formula  space group  theory  u_rms(Be) along a at 298 K [angstrom]  RMS atomic displacement (Be, b axis, 298 K) [angstrom]  298 K rms displacement ⟨u_c²⟩^(1/2) of beryllium atoms [angstrom]  u_rms(As) along a at 298 K [angstrom]  RMS atomic displacement (As, b axis, 298 K) [angstrom]  298 K rms displacement ⟨u_c²⟩^(1/2) of arsenic atoms [angstrom]
BeAs2  P21/c  r²SCAN  0.091  0.091  0.089  0.078  0.077  0.077